formula; symmetry; theory; net magnetic moment μ [μB/atom]
Hf2V2C3As; P63/mmc; DFT (PBEsol); 0.00